Calculated properties

r²SCAN+rVV10 gives vacancy-compensated Ga-doped Pca2₁ ZrO2, Ga on 12.5% of cation sites and vacancies on 3.12% of O sites (uniform switching through the tetragonal structure, (001) film, ε_biax = 0%, one quasirandom Zr28Ga4O62 cell) (remark: not checked against measurements; the polar phase is strongly distorted; the tetragonal structure is distorted; the reversed state isn't stable) an energy barrier to the tetragonal phase of 1.1 meV per formula unit.